Relaxed structures from a DFT study of Te on As's site next to interstitial H in GaAs (F-43m)

They can include metastable forms, forms that only their symmetry keeps from distorting, and reference structures, such as a clean host or a free molecule. Many lattices were held, and may come from another functional. Learned potentials proposed many of the starting structures, and made any amorphous part.

A supercell with the defect (31 As, 32 Ga, 1 H and 1 Te atoms), relaxed in r2SCAN:
65
Lattice="0 0 -11.3358 11.3362 0 0 0 -11.3362 0" pbc="T T T"
Ga 11.267 -11.266 -11.27
Ga 2.836 -8.505 -11.334
Ga 8.511 -8.511 -11.33
Ga 8.506 -2.836 -11.334
Ga 3.341 -3.341 -10.828
As 1.414 -9.899 -9.9
As 7.094 -9.911 -9.914
As 4.248 -7.098 -9.924
As 9.91 -7.095 -9.914
As 1.334 -4.307 -9.863
H 4.271 -4.271 -9.9
As 7.097 -4.247 -9.923
As 9.899 -1.413 -9.9
As 4.307 -1.335 -9.863
Ga 2.829 -11.315 -8.483
Ga 8.488 -11.331 -8.484
Ga 5.662 -8.497 -8.508
Ga 11.332 -8.488 -8.484
Ga 2.824 -5.683 -8.488
Ga 8.497 -5.661 -8.508
Ga 5.683 -2.823 -8.486
Ga 11.315 -2.829 -8.483
As 4.256 -9.911 -7.076
As 9.918 -9.918 -7.083
As 1.422 -7.109 -7.062
As 7.082 -7.082 -7.088
As 9.911 -4.256 -7.076
As 4.247 -4.247 -7.073
As 1.42 -1.42 -7.083
As 7.109 -1.421 -7.061
Ga 5.686 -11.331 -5.682
Ga 2.84 -8.511 -5.659
Ga 8.498 -8.499 -5.672
Ga 5.661 -5.662 -5.673
Ga 11.331 -5.687 -5.682
Ga 2.836 -2.836 -5.665
Ga 8.511 -2.84 -5.659
Ga 0.002 -0.002 -5.679
As 1.404 -9.913 -4.257
As 7.087 -9.918 -4.252
As 4.256 -7.095 -4.259
As 9.918 -7.088 -4.253
As 1.414 -4.271 -4.271
As 7.094 -4.256 -4.26
As 4.27 -1.413 -4.271
As 9.913 -1.405 -4.258
Ga 2.899 -11.266 -2.903
Ga 2.829 -5.687 -2.855
Ga 11.266 -2.901 -2.904
Ga 5.686 -2.829 -2.855
Ga 0.001 -8.491 -2.832
Ga 5.686 -8.488 -2.838
Ga 8.488 -5.687 -2.839
Ga 8.491 -0.002 -2.832
As 4.307 -4.307 -1.5
As 4.27 -9.9 -1.42
As 9.912 -9.913 -1.43
As 1.42 -7.087 -1.414
As 7.109 -7.109 -1.413
As 9.899 -4.271 -1.421
As 7.087 -1.42 -1.414
Te 1.539 -1.54 -1.295
Ga 5.687 -11.315 -0.004
Ga 5.683 -5.682 -0.011
Ga 11.315 -5.687 -0.005

A supercell with the defect (31 As, 32 Ga, 1 H and 1 Te atoms), relaxed in HSE06:
65
Lattice="0 0 -11.3358 11.3362 0 0 0 -11.3362 0" pbc="T T T"
Ga 11.27 -11.27 -11.274
Ga 2.836 -8.504 -11.334
Ga 8.509 -8.509 -11.332
Ga 8.505 -2.836 -11.334
Ga 3.347 -3.347 -10.822
As 1.414 -9.9 -9.902
As 7.094 -9.91 -9.915
As 4.247 -7.097 -9.923
As 9.91 -7.094 -9.915
As 1.334 -4.305 -9.864
H 4.282 -4.283 -9.888
As 7.097 -4.247 -9.923
As 9.9 -1.414 -9.902
As 4.305 -1.335 -9.864
Ga 2.828 -11.316 -8.483
Ga 8.489 -11.332 -8.485
Ga 5.662 -8.498 -8.508
Ga 11.332 -8.49 -8.485
Ga 2.825 -5.68 -8.49
Ga 8.498 -5.662 -8.508
Ga 5.68 -2.825 -8.489
Ga 11.316 -2.828 -8.483
As 4.255 -9.91 -7.076
As 9.918 -9.918 -7.083
As 1.419 -7.106 -7.064
As 7.082 -7.082 -7.088
As 9.91 -4.255 -7.076
As 4.247 -4.247 -7.073
As 1.419 -1.419 -7.083
As 7.106 -1.42 -7.064
Ga 5.685 -11.331 -5.681
Ga 2.838 -8.509 -5.661
Ga 8.499 -8.499 -5.671
Ga 5.662 -5.662 -5.672
Ga 11.331 -5.685 -5.681
Ga 2.836 -2.836 -5.666
Ga 8.509 -2.838 -5.661
Ga 0.001 -0.001 -5.677
As 1.405 -9.913 -4.257
As 7.087 -9.918 -4.252
As 4.255 -7.095 -4.26
As 9.918 -7.087 -4.252
As 1.414 -4.269 -4.271
As 7.094 -4.255 -4.26
As 4.268 -1.414 -4.271
As 9.913 -1.405 -4.257
Ga 2.898 -11.27 -2.901
Ga 2.828 -5.687 -2.855
Ga 11.27 -2.898 -2.902
Ga 5.687 -2.828 -2.855
Ga 0.001 -8.493 -2.832
Ga 5.684 -8.489 -2.838
Ga 8.489 -5.684 -2.838
Ga 8.493 -0.001 -2.832
As 4.305 -4.305 -1.5
As 4.268 -9.9 -1.42
As 9.913 -9.913 -1.429
As 1.419 -7.087 -1.415
As 7.106 -7.106 -1.414
As 9.9 -4.268 -1.42
As 7.087 -1.419 -1.415
Te 1.542 -1.542 -1.294
Ga 5.687 -11.316 -0.005
Ga 5.68 -5.679 -0.009
Ga 11.316 -5.687 -0.005

A supercell with the defect (31 As, 32 Ga, 1 H and 1 Te atoms), relaxed in PBEsol:
65
Lattice="0 0 -11.3358 11.3362 0 0 0 -11.3362 0" pbc="T T T"
Ga 11.277 -11.277 -11.277
Ga 8.513 -8.513 -11.333
Ga 3.346 -3.346 -10.824
As 1.412 -9.899 -9.903
As 7.093 -9.909 -9.915
As 4.244 -7.092 -9.926
As 9.908 -7.094 -9.915
As 1.331 -4.307 -9.864
H 4.288 -4.289 -9.882
As 7.092 -4.244 -9.926
As 9.898 -1.412 -9.903
As 4.307 -1.332 -9.863
Ga 2.827 -11.312 -8.483
Ga 8.488 -11.33 -8.485
Ga 5.66 -8.495 -8.51
Ga 11.33 -8.488 -8.485
Ga 2.823 -5.681 -8.489
Ga 8.495 -5.66 -8.51
Ga 5.682 -2.823 -8.488
Ga 11.312 -2.827 -8.483
As 4.255 -9.909 -7.077
As 9.917 -9.917 -7.083
As 1.42 -7.108 -7.062
As 7.08 -7.079 -7.091
As 9.909 -4.254 -7.076
As 4.244 -4.244 -7.077
As 1.418 -1.419 -7.084
As 7.108 -1.42 -7.062
Ga 5.685 -11.33 -5.682
Ga 2.837 -8.514 -5.657
Ga 8.497 -8.497 -5.673
Ga 5.66 -5.66 -5.675
Ga 11.33 -5.685 -5.682
Ga 2.835 -2.835 -5.665
Ga 8.514 -2.837 -5.656
Ga 0.001 -0.001 -5.678
As 1.403 -9.918 -4.253
As 7.087 -9.917 -4.253
As 4.255 -7.094 -4.262
As 9.917 -7.087 -4.253
As 1.412 -4.267 -4.272
As 7.094 -4.254 -4.262
As 4.267 -1.412 -4.272
As 9.917 -1.403 -4.253
Ga 2.892 -11.277 -2.893
Ga 2.827 -5.687 -2.858
Ga 11.277 -2.893 -2.893
Ga 5.687 -2.827 -2.858
Ga 0.001 -8.492 -2.833
Ga 5.685 -8.488 -2.84
Ga 8.488 -5.685 -2.84
Ga 8.492 0 -2.833
As 4.306 -4.307 -1.503
As 4.267 -9.899 -1.422
As 9.917 -9.917 -1.431
As 1.418 -7.086 -1.416
As 7.108 -7.108 -1.414
As 9.898 -4.267 -1.422
As 7.086 -1.418 -1.416
Te 1.568 -1.568 -1.266
Ga 5.687 -11.312 -0.007
Ga 2.834 -8.504 0.001
Ga 5.681 -5.681 -0.011
Ga 11.312 -5.687 -0.007
Ga 8.505 -2.834 0.001

A supercell with the defect (31 As, 32 Ga, 1 H and 1 Te atoms), relaxed in RPBE:
65
Lattice="0 0 -11.3358 11.3362 0 0 0 -11.3362 0" pbc="T T T"
Ga 11.283 -11.283 -11.282
Ga 8.518 -8.519 -11.33
Ga 3.35 -3.35 -10.82
As 1.411 -9.898 -9.904
As 7.092 -9.909 -9.913
As 4.242 -7.09 -9.928
As 9.909 -7.094 -9.914
As 1.324 -4.303 -9.867
H 4.29 -4.291 -9.88
As 7.091 -4.242 -9.928
As 9.898 -1.41 -9.904
As 4.304 -1.325 -9.866
Ga 2.823 -11.31 -8.482
Ga 8.487 -11.33 -8.484
Ga 5.657 -8.491 -8.513
Ga 11.33 -8.487 -8.484
Ga 2.816 -5.68 -8.489
Ga 8.493 -5.658 -8.514
Ga 5.681 -2.817 -8.489
Ga 11.31 -2.823 -8.482
As 4.257 -9.909 -7.077
As 9.916 -9.916 -7.083
As 1.423 -7.112 -7.058
As 7.077 -7.077 -7.093
As 9.909 -4.257 -7.078
As 4.242 -4.242 -7.08
As 1.419 -1.419 -7.084
As 7.113 -1.423 -7.058
Ga 5.686 -11.33 -5.683
Ga 2.84 -8.518 -5.652
Ga 8.495 -8.495 -5.675
Ga 5.657 -5.657 -5.678
Ga 11.33 -5.686 -5.683
Ga 2.835 -2.835 -5.664
Ga 8.519 -2.84 -5.652
Ga 0.001 0 -5.679
As 7.087 -9.916 -4.254
As 4.256 -7.093 -4.261
As 9.916 -7.087 -4.254
As 1.41 -4.266 -4.272
As 7.093 -4.256 -4.261
As 4.266 -1.41 -4.272
As 1.401 -9.921 -4.249
As 9.922 -1.401 -4.249
Ga 2.888 -11.283 -2.887
Ga 2.823 -5.688 -2.861
Ga 11.283 -2.888 -2.887
Ga 5.687 -2.823 -2.86
Ga 0 -8.491 -2.833
Ga 5.685 -8.487 -2.84
Ga 8.487 -5.686 -2.841
Ga 8.491 0 -2.834
As 4.303 -4.303 -1.51
As 4.266 -9.898 -1.423
As 9.921 -9.922 -1.433
As 1.419 -7.086 -1.415
As 7.112 -7.112 -1.411
As 9.898 -4.266 -1.424
As 7.086 -1.419 -1.415
Te 1.583 -1.583 -1.251
Ga 5.688 -11.31 -0.011
Ga 2.835 -8.505 0.001
Ga 5.681 -5.68 -0.018
Ga 11.309 -5.688 -0.011
Ga 8.506 -2.835 0.001
